DFT results

clean Ag(111), surface Ag atom (bonded to 9 Ag, and to Mo of the adsorbate; 0.1 Å below the adsorbate-free surface's top heavy atom) beside the adsorbed product of the step MoO2Cl2 → MoO2Cl* + Cl*, θ = 0.87 nm⁻² by RPBE ΔSCF on r²SCAN+rVV10 geometries (remark: its lab check passed, but had no case like this; the product may have lower forms) -> core-level Ag 3d5/2 binding energy (from the Fermi level, calibrated to one measured line) 368.37 eV, core-level Ag 3d5/2 binding-energy shift (relative to the substrate's own line) 0.06 eV